Calculated properties

With transition-state theory with Eckart tunneling on PW6B95-D3(BJ)//ωB97X-D3(BJ), we obtain for the gas-phase protolysis Pt(MeCp)(CH3)(NH2)2 + NH3 → Pt(MeCp)(NH2)3 + CH4 (remark: the same calculation in ωB97M-V missed its lab check on rates) a log10 of the rate constant in cm³ molecule⁻¹ s⁻¹ (100 °C, high-pressure limit) of -41.7, a log10 of the rate constant in cm³ molecule⁻¹ s⁻¹ (200 °C, high-pressure limit) of -36.1, a log10 of the rate constant in cm³ molecule⁻¹ s⁻¹ (300 °C, high-pressure limit) of -32.3 and a log10 of the rate constant in cm³ molecule⁻¹ s⁻¹ (400 °C, high-pressure limit) of -29.6.
Calculations on the gas-phase ligand exchange via proton transfer TaI5 + (CH3)2NNH2 → Ta(CH3N(CH3)NH)I4 + HI with transition-state theory with Eckart tunneling on PBE0-D3(BJ)//ωB97X-D3(BJ) (remark: the same calculation in ωB97M-V missed its lab check on rates; overstated, as the saddle lies below the reactants) yield a log10 of the rate constant in cm³ molecule⁻¹ s⁻¹ (100 °C, high-pressure limit) of -14.7, a log10 of the rate constant in cm³ molecule⁻¹ s⁻¹ (200 °C, high-pressure limit) of -14.9, a log10 of the rate constant in cm³ molecule⁻¹ s⁻¹ (300 °C, high-pressure limit) of -15.0 and a log10 of the rate constant in cm³ molecule⁻¹ s⁻¹ (400 °C, high-pressure limit) of -15.1.
Calculations on the gas-phase ligand exchange via proton transfer Co(CH2CHCH2)(CO)3 + CH3CH(CH3)OH → Co(CH3CH(CH3)O)(CO)3 + CH3CHCH2 with transition-state theory with Eckart tunneling on PBE0-D3(BJ)//ωB97X-D3(BJ) (remark: the same calculation in ωB97M-V missed its lab check on rates; needs a change of spin, so may be far slower; another path, which needs no crossing of spins, may set the rate) yield a log10 of the rate constant in cm³ molecule⁻¹ s⁻¹ (100 °C, triplet path, high-pressure limit) of -27.3, a log10 of the rate constant in cm³ molecule⁻¹ s⁻¹ (200 °C, triplet path, high-pressure limit) of -24.5, a log10 of the rate constant in cm³ molecule⁻¹ s⁻¹ (300 °C, triplet path, high-pressure limit) of -22.6 and a log10 of the rate constant in cm³ molecule⁻¹ s⁻¹ (400 °C, triplet path, high-pressure limit) of -21.3.
Calculations on the homogeneous gas-phase protolytic reaction between Ga(CH3)2(OH) and H2O producing Ga(CH3)(OH)2 and CH4 with transition-state theory with Eckart tunneling on r2SCAN-D4//ωB97X-D3(BJ) (remark: the same calculation in ωB97M-V missed its lab check on rates) yield a log10 of the rate constant in cm³ molecule⁻¹ s⁻¹ (100 °C, high-pressure limit) of -18.6, a log10 of the rate constant in cm³ molecule⁻¹ s⁻¹ (200 °C, high-pressure limit) of -17.6, a log10 of the rate constant in cm³ molecule⁻¹ s⁻¹ (300 °C, high-pressure limit) of -16.9 and a log10 of the rate constant in cm³ molecule⁻¹ s⁻¹ (400 °C, high-pressure limit) of -16.3.